First-principles data

When rutile SnO₂ in P4₂/mnm, tetragonal is calculated with GGA-PBEsol, the formation energy from the elements is -1.8 eV/atom. Experiment gives it a formation enthalpy of -577.63 kJ/mol (tetragonal, 298 K).

We ran r²SCAN on RhCo in Amm2, orthorhombic (remark: doubtful: it includes the strain energy of another functional's geometry) and found that its formation energy from the elements is 0.0 eV/atom.

We ran r²SCAN on HfNbCrN₃ in P3m1, trigonal (remark: doubtful: it includes the strain energy of another functional's geometry) and found that its formation energy from the elements is -1.1 eV/atom.

We ran r²SCAN on Hf₄CN₂ in I4/mmm, tetragonal (remark: doubtful: it includes the strain energy of another functional's geometry) and found that its formation energy from the elements is -1.4 eV/atom.

We ran PBE+D4 on MgCd₂Hg₃O₆ in Cm, monoclinic (remark: doubtful: it includes the strain energy of another functional's geometry) and found that its formation energy from the elements is -0.9 eV/atom.

We ran PBE+D3(BJ) on Mg17La2 in P63/mmc (remark: doubtful: it includes the strain energy of another functional's geometry) and found that its formation energy from the elements is -0.1 eV/atom.

When PtSeTe in P3̄m1, trigonal is calculated with PET-OMAD-S (machine-learned potential), the formation energy from the elements is -0.4 eV/atom.

When BiSb in P2₁/m, monoclinic is calculated with LAK (remark: doubtful: it includes the strain energy of another functional's geometry), the formation energy from the elements is 0.1 eV/atom.

We ran r²SCAN on NaBa2O6Cl in Fm-3m (remark: doubtful: it includes the strain energy of another functional's geometry) and found that its formation energy from the elements is -1.4 eV/atom.

When ordered Ba₀.₅Sr₀.₅TiO₃ in Imm2, orthorhombic is calculated with GGA-PBEsol, the formation energy from the elements is -3.2 eV/atom.

When ordered In₀.₁₂₅Ga₀.₅Al₀.₃₇₅Sb₀.₇₅As₀.₂₅ in Pm, monoclinic is calculated with GGA-PBEsol, the formation energy from the elements is -0.1 eV/atom.

We ran PBE+D3(BJ) on Li₃PSe₂S₂ in Fmm2, orthorhombic and found that its formation energy from the elements is -0.9 eV/atom.